Compound & Symmetry & Case & Method & Remark & Result \\
\hline
Sc$_{5}$Ge$_{2}$Te$_{2}$ & Cmce, orthorhombic & As-on-Ge substitution, sublattice concentration 1/8 & r2SCAN & - & lattice constant a 14.29 Å; lattice constant b 7.412 Å; lattice constant c 7.427 Å; mean distance from the doped site to its 9 nearest neighbours 2.848 Å; change in volume per atom -0.181 % \\
Sr2Ca2MgIn3 & R3m & - & HSE12s+SOC & - & volume 32 Å³ per atom \\
YZnPS & R$\bar{3}$m, rhombohedral & 2D sheet, thickness 1 layer & r2SCAN+D3(BJ)-ATM & - & energy of formation -1.4 eV per atom \\
intermetallic Ru$_{2}$Al$_{3}$ & I4/mmm, tetragonal & - & optB88-vdW & - & density of states within about 0.4 eV of the Fermi level 0.321 states/eV per atom \\
intermetallic MgZnGa & C2/m, monoclinic & - & PBEsol & - & energy of formation -0.1 eV per atom \\
intermetallic Ca$_{3}$Ni$_{8}$In & R3m, rhombohedral & - & PBEsol & - & elastic constant C33 202.2 GPa; elastic constant C44 50.40 GPa; Poisson's ratio (Hill average) 0.303 \\
intermetallic VNi$_{2}$Ga & I4/mmm, tetragonal & - & r2SCAN & doubtful: it includes the strain energy of another functional's geometry & energy of formation -0.3 eV per atom \\
IrB & P4/nmm & (100) surface, 8.5 Å film & r2SCAN & - & surface energy 2.4 J/m² \\
MgInBr$_{3}$ (magnesium indium bromide) & Pnma, orthorhombic & (010) facet, 3.9 Å slab & HSE06 & - & ionization potential 6.7 eV \\
NbW3S6Se2 & Imm2 & - & rev-vdW-DF2 & doubtful & density of states within about 0.4 eV of the Fermi level 0.280 states/eV per atom \\
LiTiTe$_{2}$ (lithium titanium telluride) & P$\bar{3}$m1, trigonal & (10$\bar{1}$0) facet, 10.1 Å slab & BEEF-vdW & - & density of states within about 0.2 eV of the Fermi level 0.419 states/eV per atom; spin polarisation near the Fermi level 84.24 %; largest spin moment on one atom 1.152 μB \\
intermetallic Au$_{5}$Sn$_{4}$ & I4/m, tetragonal & (101) facet, 11.3 Å slab & HSE12 & doubtful & density of states within about 0.2 eV of the Fermi level 0.242 states/eV per atom \\